With r²SCAN+U, we obtain for CoS2O7 (C2) a V/N of 13.2 Å^3/atom.
Calculations on Na3ICl2 (C2/c) with PBE yield a V/N of 32.4 Å^3/atom.
Calculations on RbNaTe (P4/nmm) with r2SCAN yield a V/N of 37.5 Å^3/atom.
Calculations on MgCdS2 (I-42d) with r²SCAN+rVV10 yield a V/N of 23.7 Å^3/atom.
With r2SCAN, we obtain for CeScPaO6 (Imm2) (NSP calculation) a V/N of 12.4 Å^3/atom.
With r2SCAN, we obtain for BaMn(SeO4)2 (P321) a V/N of 15.8 Å^3/atom.
With r2SCAN, we obtain for Sc2MnCo2Ni (C2/m) a V/N of 14.2 Å^3/atom.
With r²SCAN+U, we obtain for NiFe2O4 (R3m) a V/N of 10.6 Å^3/atom.
With PBE, we obtain for Ta5OsB4 (P4/m) (no spin) a V/N of 12.3 Å^3/atom.
Calculations on Lu4Ag4O9 (Cm) with r2SCAN yield a V/N of 14.7 Å^3/atom.
Calculations on SrCdSb2 (Pnma) with r2SCAN yield a V/N of 30.2 Å^3/atom.
With r2SCAN, we obtain for Co2NiSi (F-43m) a V/N of 10.8 Å^3/atom.